DFT results

Within TASK, a single silicon vacancy near the boundary between SiO$_2$ and (110) Si$_{0.75}$Ge$_{0.25}$ epitaxially strained to Si (8.5 Å into Si$_{0.75}$Ge$_{0.25}$ from interface no. 2, site having 1 Ge and 3 Si atoms as bonding partners) (remark: one site in one model; a nearby site is lower; a lower state of another sort isn't counted; the same calculation in HSE06 missed its lab check) is found to have an energy of the 0/-1 transition level relative to the valence-band edge of Si$_{0.75}$Ge$_{0.25}$ of 0.41 eV and an energy of the -1/-2 transition level relative to the valence-band edge of Si$_{0.75}$Ge$_{0.25}$ of 0.76 eV.